Crystal, Symmetry, Method, Result
Ba2Ag2HfSe5, C2/m, r2SCAN+rVV10, "band centre from the valence band top (filled shells, Se 4p) -2.60 eV"
YbNaRb2Br6, "Fm-3m, no. 225", r2SCAN+rVV10, "band centre from the valence band top (filled shells, Br 4p) -1.21 eV"